ordered MgS0.8Se0.2 in I4/mmm by SG4 → lowest zone-centre optic mode frequency (negative when imaginary) 75.27 cm^-1, average ε∞ 5.789, mean long-wavelength refractive index 2.406, birefringence n∥ − n⊥ relative to the optic axis -0.007
Al3Cu2Sc in P6/mmm by r²SCAN → volume 16 Å^3/atom
ordered Sc0.25In0.5Al0.25N in R3m, zinc incorporated on the aluminum sublattice (Zn_Al), 1 of 4 replaced by r²SCAN → lattice parameter a 3.183 Å, unit-cell parameter c 30.98 Å, avg. dopant–NN distance (6 neighbors) 2.231 Å, relative change in mean atomic volume 0.956 %
AgCo4Nb in F-43m by HSE06 → maximum local spin moment 2.006 Bohr magnetons
Al2Cu3Co2 in R3m by r2SCAN+rVV10 → mean density of states in a window of roughly ±0.2 eV centred on EF 0.501 states/eV per atom, spin polarisation of the electronic states near the Fermi level -38.01 %, maximum local spin moment 2.002 Bohr magnetons
IrTbSi3 in I4mm, nickel incorporated on the iridium sublattice (Ni_Ir), 1 of 5 replaced by PBEsol → mean density of states in a window of roughly ±0.4 eV centred on EF 1.469 states/eV per atom, spin polarisation of the electronic states near the Fermi level -79.91 %, total spin moment ms of the cell 28.92 Bohr magnetons, maximum local spin moment 5.813 Bohr magnetons
KAgC2 in P4/mmm, neutral K interstitial, 32-atom cell by HSE06 → calculated maximum bandgap in the neighbourhood of the Fermi energy 3.151 eV, calculated electronic gap between occupied and empty levels 0.000 eV
Cd3Pb3S4Se2 in Cm, aluminum incorporated on the cadmium sublattice (Al_Cd) (next to 4 S), 1 of 9 replaced by r²SCAN → substitutional energy -0.5 eV